First-principles data

Task: estimate the r²SCAN+U result for NaAg3Cu12O8 (R-3m).
Answer: shear modulus 6 GPa and Young's modulus 16 GPa

Q: What does DFT (r2SCAN) give for Mg3NbN3F (R3m)?
A: The mean ε2 of the transitions between bands from 800 to 2500 nm is 1.1, the mean absorption of a small sphere in water from 700 to 1350 nm is 16.6 μm² per μm³ and the mean absorption of a small sphere in water from 400 to 700 nm is 10.5 μm² per μm³.

Task: estimate the HSE06 with spin-orbit coupling where it matters, at 300 K result for InSiPS (P63mc).
Answer: density-of-states mass of the electrons in HSE06 3.02 mₑ

Q: What does DFT-PBEsol give for LaAsO (Cmcm)?
A: The volume is 19 Å³ per atom.

Q: What does DFT (r2SCAN) give for a (0001) slab of PtBe4Al (R-3m)?
A: The surface energy is 1.6 J/m².

Q: What does Boltzmann equation in PET-MAD, on a structure that the potential relaxed and DFT didn't give for CaMg3Te4 (P-43m) (temperature: 300)?
A: The mean lattice thermal conductivity at 300 K by the Boltzmann equation in a learned potential is 5.54 W/(m K), the lattice thermal conductivity in its best direction at 300 K by the Boltzmann equation in a learned potential is 5.54 W/(m K), the lattice thermal conductivity in its worst direction at 300 K by the Boltzmann equation in a learned potential is 5.54 W/(m K), the ratio of the best direction's lattice thermal conductivity to the worst's at 300 K by the Boltzmann equation in a learned potential is 1.00, the mean lattice thermal conductivity with one isotope of each element at 300 K by the Boltzmann equation in a learned potential is 5.68 W/(m K) and the mean width of the phonons, as a share of their frequency, at 300 K by the Boltzmann equation in a learned potential is 1.14 %.

Task: estimate the DFT (r2SCAN) result for SrZnSbI (P-3m1).
Answer: density 4.86 g/cm³, energy above competing phases 13 meV/atom and cohesive energy 2.87 eV/atom

Task: estimate the r²SCAN+rVV10 result for TmBi2O4I (P4/mmm) (remark: 4f levels left out).
Answer: calculated least direct gap 2.41 eV